Computed values

At the HSE06-D3(BJ)//r2SCAN+rVV10 level, the reaction O-H* + O-Mo(NtBu)2(NMe2)* → (O)2Mo(NtBu)2* + HNMe2 (later ligand exchange; following O-H* + Mo(NtBu)2(NMe2)2 → O-Mo(NtBu)2(NMe2)* + HNMe2; the grafted Mo is bonded to one O of the surface) on a-SiO2 with 4.1 OH/nm² (surface cell area 1.45 nm²) (remark: r2SCAN+rVV10 missed its lab check on barriers; may be largely strain; one patch of a glass that a learned potential made) shows an E_act of 0.60 eV, a barrier for the back reaction of the adsorbed products of 0.53 eV and an effective energy barrier including the desorption step (largest climb from any state to any later state) of 0.71 eV.
According to HSE06-D3(BJ)//r2SCAN+rVV10, the etch step (*N)2(*NH)Si(NH2) + HI(g) → (*N)2(*NH)SiI + NH3(g) (HI replacing NH2) on beta-Si3N4 (0001) surface bearing 6.0 NH2 and 6.0 NH per nm² (surface unit cell of 1.50 nm²) (remark: r2SCAN+rVV10 missed its lab check on barriers; a higher saddle may lie on the way; the saddle covers only a later part of the step; the saddle may be that of another motion) has a forward activation energy, relative to the initial state (IS) of 2.04 eV and a transition-state energy vs. reactants at infinite separation of 0.65 eV.
At the ωB97M-V//r2SCAN+rVV10 level, the etch step *Zn + *SH + HBr(g) → *Zn-Br + H2S(g) (HBr turning SH into H2S) on zinc-blende ZnS(110), with one H2S for each top Zn, a third of them split into SH and H (1.22 nm² cell) (remark: not checked against measurements; a barrierless path may exist; the reference surface relaxed to a lower form; the saddle covers only part of the step) shows an activation barrier from an intermediate of 0.26 eV and a transition-state energy vs. reactants at infinite separation of -0.05 eV.
At the r2SCAN+rVV10 level, the reaction C6H6N* + H* → aniline at a full inhibitor layer of aniline (bound by aniline + OH* → C6H6N* + H2O; 3.6 per nm²) on wurtzite CoO(0001) with 5.7 bridging OH per nm² (a model of cobalt's native oxide) (1.40 nm² cell) (remark: this method missed its lab check on layers' densities and losses; a lower path may exist) shows a ΔE‡ of 0.87 eV.
According to r2SCAN+rVV10, the etch step *WO2 + *O → WO3(g) (the W is an adatom, and takes O from the terrace) on O-covered W(110) (0.9 O atoms per nm² on the terrace) (surface unit cell of 1.13 nm²) (remark: not checked against measurements; a higher saddle may lie on the way) has an E_act of 1.16 eV, an ETS − E_products(ads) of 0.26 eV and an overall activation barrier including product desorption (maximum energy increase from any state to a subsequent one) of 7.45 eV.
At the optB88-vdW//r2SCAN+rVV10 level, the reaction HfCp2Me2 → Hf(C5H5)Me2* + C5H5* (HfCp2Me2 = bis(cyclopentadienyl)dimethylhafnium) on bare (100) face of TiN (1.16 nm² surface unit cell) (remark: r2SCAN+rVV10 missed its lab check on barriers) shows an Ea from the adsorbed state of 1.26 eV and an ETS − E(separated reactants) of 0.27 eV.
According to HSE06-D3(BJ)//r2SCAN+rVV10 with a ωB97M-V cluster correction, the etch step (*Ge)2(*GeH)SiH + H2O(g) → (*Ge)(*GeH)SiH(OH) + *GeH (H2O breaking the Si-Ge back bond) on (100)-oriented Si0.5Ge0.5 with a 2×1 surface whose dimer atoms each carry one H (fourfold-coordinated Si, initially 1.49 Å from H and 2.38/2.39/2.45 Å from its Ge neighbors, 2.39 Å bond dissociates, 1.22 nm² simulation cell) (remark: r2SCAN+rVV10 missed its lab check on barriers; one random arrangement of the alloy) has an energy barrier from the adsorbed reactants to the transition state of 1.52 eV, a relative TS energy (separated reactants = 0) of 1.28 eV, a reverse barrier of 1.33 eV and an effective barrier (largest energy rise from an earlier to a later state along the pathway) of 1.52 eV.
According to rev-vdW-DF2//r2SCAN+rVV10, the reaction H2 → H* + H* on bare Cu(111) slab (0.88 nm² surface unit cell) (remark: r2SCAN+rVV10 missed its lab check on barriers) has an Ea from the adsorbed state of 0.57 eV and an ETS − E(separated reactants) of 0.53 eV.
According to r2SCAN+rVV10, the reaction C4H9O2* + H2 → C4H10O2 + H* at a full inhibitor layer of butanal (bound by butanal + H* → C4H9O*; 3.0 per nm²) on hydroxylated monoclinic ZrO2(-111), with 4.5 bridging OH per nm² (1.33 nm² cell) (remark: this method missed its lab check on layers' densities and losses; the reference surface relaxed to a lower form) has an Ea from the adsorbed state of 1.28 eV, an ETS − E(separated reactants) of 1.17 eV, a ΔE_rxn (separated reactants → adsorbed products) of 1.07 eV, a reaction energy to the fully separated products, referenced to the separated reactants of 2.67 eV and an energy of desorption of the volatile product of 1.60 eV.
According to ωB97M-V//r2SCAN+rVV10, the reaction Mo(CO)5* + H2 → Mo(CO)4(H2)* + CO on Si(100)-(2×1), with one H on each dimer atom, carrying the product of Mo(CO)6 → Mo(CO)5* + CO (1.18 nm² surface unit cell) (remark: not checked against measurements; a lower path may exist; the ligand could probably leave far faster unaided) has an Ea from the adsorbed state of 1.40 eV and an ETS − E(separated reactants) of 1.30 eV.
According to r2SCAN on r2SCAN+rVV10 geometries, the reaction B-O + H2O → B-OH + H-O of one molecule with one B-O bond in borosilicate glass with four B to 15 Si (modelled as Si30B8O72) (at the bond with the lowest transition state found) (remark: barely checked against measurements; the glass is a bond-switching model; probably about 0.2 eV too low, to judge by coupled cluster on molecules) has a transition-state energy above the molecule's lowest state beside the bond of 0.83 eV.
At the r2SCAN+rVV10 level, the reaction N-H* + AlEt3 → N-AlEt2* + C2H6 (first ligand exchange) on NH2/H-terminated AlN(10-10), with one NH2 per surface Al and one H per surface N (surface cell area 0.93 nm²) (remark: this method missed its lab check on barriers) shows an activation barrier from the adsorbed state of 1.06 eV, a saddle-point energy relative to the separated reactants of -0.57 eV and a barrier for the back reaction of the adsorbed products of 2.06 eV.
At the HSE06-D3(BJ)//r2SCAN+rVV10 level, the reaction Ga(CH3)3(g) + H* → Ga(CH3)2* + CH4(g) (exchange with a surface group; the molecule's C atom bonds to the surface group's H atom, and the rest of the molecule stays on the surface) at a surface P atom on H:InP(001)-2×2 (1 H/dimer, cell area 1.39 nm²) (remark: not checked against measurements) shows an activation barrier from the adsorbed state of 1.01 eV, a saddle-point energy relative to the separated reactants of -0.10 eV and a barrier for the back reaction of the adsorbed products of 1.30 eV.
At the ωB97M-V//r2SCAN+rVV10 level, the ligand transfer F* + Si(CH3)4 → CH3* + SiF(CH3)3, which hands CH3 to a top Ca atom (originally bonded to 7 F) on CaF2 (111) (surface unit cell of 1.52 nm²) (remark: r2SCAN+rVV10 missed its lab check on barriers; a lower path may exist) shows an intrinsic activation energy (relative to the adsorbed reactant) of 2.56 eV, a transition-state energy vs. reactants at infinite separation of 2.23 eV, an ETS − E_products(ads) of 1.22 eV and an overall activation barrier including product desorption (maximum energy increase from any state to a subsequent one) of 2.56 eV.
At the rev-vdW-DF2//r2SCAN+rVV10 level, the reaction CH3* + H* → CH4(g) (recombinative desorption) at two neighbouring top atoms (Ga-CH3 and Ga-H) on otherwise H-covered GaN(0001), with one In atom in the nearest like top site that isn't bonded to the site (H on three top atoms in four, 1.05 nm² cell) (remark: r2SCAN+rVV10 missed its lab check on barriers) shows an E_act of 2.33 eV and a barrier for the back reaction of the adsorbed products of 0.60 eV.
At the r2SCAN+rVV10 level, the reaction Bi (adatom) + Sb (top layer) → Bi (top layer) + Sb (adatom) (an adatom's exchange into the top layer) on clean (110)-oriented GaSb surface (surface cell area 1.58 nm²) (remark: not checked against measurements) shows an E_act of 0.92 eV and a reverse barrier of 0.67 eV.
At the HSE06-D3(BJ)//r2SCAN+rVV10 level, the reaction WF6 → WF5* + F* on amorphous HfO2 with 6.7 OH per nm² (1.19 nm² cell) (remark: r2SCAN+rVV10 missed its lab check on barriers; a higher saddle may lie on the way; includes a rearrangement of the surface; one patch of a glass that a learned potential made; other bonds change too) shows an Ea from the adsorbed state of 0.70 eV.
At the HSE06-D3(BJ)//r2SCAN+rVV10 level, the etch step *Sr + *OH + HF(g) + H2O(g) → *Sr-F + H2O(g) + H2O(g) (HF turning OH into H2O, with H2O as the proton's relay, with its F going to Sr) on hydroxylated tetragonal SrTiO3(001), SrO-ended, with 3.3 OH that bridge two Sr and 3.3 lattice OH per nm² (surface unit cell of 1.21 nm²) (remark: not checked against measurements; a higher saddle may lie on the way; the saddle covers only a later part of the step; the saddle may be that of another motion; the surface is metastable, as it has a lower form) shows a forward activation energy, relative to the initial state (IS) of 0.05 eV, a transition-state energy vs. reactants at infinite separation of -2.30 eV and an overall activation barrier including product desorption (maximum energy increase from any state to a subsequent one) of 1.61 eV.
At the rev-vdW-DF2//r2SCAN+rVV10 level, the etch step *AlBr2 + *Br → AlBr3(g) (the Al is an adatom, and takes Br from the terrace) on Br-covered Al(111) (3.6 Br atoms per nm² on the terrace) (surface unit cell of 1.10 nm²) (remark: not checked against measurements) shows an E_act of 0.01 eV, an ETS − E_products(ads) of 0.34 eV and an overall activation barrier including product desorption (maximum energy increase from any state to a subsequent one) of 1.48 eV.
According to r2SCAN+rVV10, the reaction O-H* + hexyne → O-(hexyne·H)* (hexyne = 3-hexyne) on a-Ta2O5 (4.7 OH/nm²) (1.27 nm² surface unit cell) (remark: this method missed its lab check on barriers; a lower path may exist; one patch of a glass that a learned potential made; the saddle may be that of another motion; the slab has a lower form) has an Ea from the adsorbed state of 1.48 eV and an ETS − E(separated reactants) of 0.49 eV.
According to r2SCAN+rVV10, the reaction Si-H + HBr → Si-Br + H2 of one molecule with one Si-H bond in amorphous hydrogenated silicon nitride (SiN:H) with 20 atomic percent hydrogen (simulation cell Si44N62H26) (at the bond site of the lowest-energy saddle point identified) (remark: barely checked against measurements; the glass is a bond-switching model; probably about 0.2 eV too low, to judge by coupled cluster on molecules; the molecule may have easier ways to react) has a transition-state energy above the molecule's lowest state beside the bond of 1.49 eV.
At the optB88-vdW//r2SCAN+rVV10 level, the reaction C7H5O* + H2O → benzaldehyde + OH* at a full inhibitor layer of benzaldehyde (bound by benzaldehyde → C7H5O* + ½ H2; 2.5 per nm²) on bare Ru(0001) slab (1.57 nm² surface unit cell) (remark: r2SCAN+rVV10 missed its lab check on layers' densities and losses; includes a rearrangement of the surface) shows an Ea from the adsorbed state of 1.22 eV.
According to optB88-vdW//r2SCAN+rVV10, the reaction MoF6 → MoF4* + F* + F* (in which further bonds part too) on bare Mo(110) slab (1.12 nm² surface unit cell) (remark: r2SCAN+rVV10 missed its lab check on barriers) has an Ea from the adsorbed state of 0.05 eV and an ETS − E(separated reactants) of -2.74 eV.
At the r2SCAN+rVV10 level, the etch step *Al + *OH + HCl(g) + H2O(g) → *Al-Cl + H2O(g) + H2O(g) (HCl turning OH into H2O, with H2O as the proton's relay) on surface-hydroxylated α-Al2O3(0001) with 15.3 OH_br per nm² (surface unit cell of 1.37 nm²) (remark: not checked against measurements; a barrierless path may exist; a higher saddle may lie on the way; a lower path may exist; the saddle covers only a later part of the step; the saddle may be that of another motion) shows a forward activation energy, relative to the initial state (IS) of 1.12 eV, a transition-state energy vs. reactants at infinite separation of -0.32 eV and an overall activation barrier including product desorption (maximum energy increase from any state to a subsequent one) of 1.79 eV.
According to rev-vdW-DF2//r2SCAN+rVV10, the etch step (*Ge)GeF3 + HCl(g) → *GeH + GeClF3(g) (HCl breaking the last Ge-Ge back bond; once the site has reacted with 2 HF) on Ge(100)-2×1 with the dangling bond of every dimer atom saturated by one H (1.28 nm² supercell) (remark: r2SCAN+rVV10 missed its lab check on barriers; other bonds change too) has an energy barrier from the adsorbed reactants to the transition state of 1.55 eV and a relative TS energy (separated reactants = 0) of 1.27 eV.
According to optB88-vdW//r2SCAN+rVV10, the reaction Hf(NMe2)4 → C8H23HfN4* + H* (by C-H scission; Hf(NMe2)4 = tetrakis(dimethylamido)hafnium) at a full inhibitor layer of aniline (bound by aniline → C6H6N* + ½ H2; 4.3 per nm²), less one molecule per cell, on bare (110) face of NiAl (0.92 nm² surface unit cell) (remark: not checked against measurements; crowded by its periodic images) has an Ea from the adsorbed state of 1.52 eV.
According to PBE0-D3(BJ) on r2SCAN+rVV10 geometries, the reaction Si-CH3 + H2 → Si-H + CH4 of one molecule with one Si-CH3 bond in hydrogenated amorphous silicon carbide (SiC:H) with 42% H (modelled as Si40C44H60) (at the bond with the lowest transition state found) (remark: barely checked against measurements; the glass is a bond-switching model; probably about 0.2 eV too low, to judge by coupled cluster on molecules) has a transition-state energy above the molecule's lowest state beside the bond of 2.13 eV.
At the optB88-vdW//r2SCAN+rVV10 level, the reaction aniline → NHPh* + H* (by N-H scission) on amorphous MoO3 with 4.1 OH per nm² (a model of molybdenum's native oxide) (1.46 nm² cell) (remark: r2SCAN+rVV10 missed its lab check on barriers; a spin crossing wasn't calculated; an electron probably moves on adsorption; its electronic state is in doubt; one patch of a glass that a learned potential made; the adsorbed molecule is an ion; the path was followed in a higher electronic state) shows an Ea from the adsorbed state of 1.38 eV.
At the r2SCAN+rVV10 level, the reaction H* + H* → H2(g) (recombinative desorption) at the two atoms of one dimer (Si-H and Si-H) on otherwise clean Si(001)-2×1, with one Ga atom in the nearest like top site that isn't bonded to the site (2.36 nm² cell) (remark: this method missed its lab check on barriers) shows an E_act of 2.57 eV and a barrier for the back reaction of the adsorbed products of 0.52 eV.
According to rev-vdW-DF2//r2SCAN+rVV10, the reaction O-H* + RuO4 → O-RuO3(OH)* on model Ru native oxide: disordered RuO2 overlayer on Ru(0001), 3.8 OH per nm² (1.57 nm² surface unit cell) (remark: r2SCAN+rVV10 missed its lab check on barriers; a structure isn't fully relaxed; includes a rearrangement of the surface; its electronic state is in doubt; one patch of a glass that a learned potential made) has an Ea from the adsorbed state of 0.68 eV.
According to ωB97M-V//r2SCAN+rVV10, the ligand transfer F* + TiCl4 → Cl* + TiFCl3, which hands Cl to a top Zn atom (originally bonded to 5 F) on ZnF2(110) (1.65 nm² cell) (remark: r2SCAN+rVV10 missed its lab check on barriers; a lower path may exist; the saddle may be that of another motion) has an activation barrier from an intermediate of 1.31 eV, a transition-state energy vs. reactants at infinite separation of -0.85 eV, a reverse activation barrier relative to an intermediate of 1.04 eV and an overall activation barrier including product desorption (maximum energy increase from any state to a subsequent one) of 1.73 eV.
According to rev-vdW-DF2//r2SCAN+rVV10, the reaction O-H* + AlMe2(OiPr) → O-AlMe(OiPr)* + CH4 (AlMe2(OiPr) = isopropoxodimethylaluminium) on OH-covered Cu2O(100) (5.6 bridging OH per nm²), a model for native Cu oxide (1.43 nm² surface unit cell) (remark: r2SCAN+rVV10 missed its lab check on barriers; includes a rearrangement of the surface) has an Ea from the adsorbed state of 0.62 eV.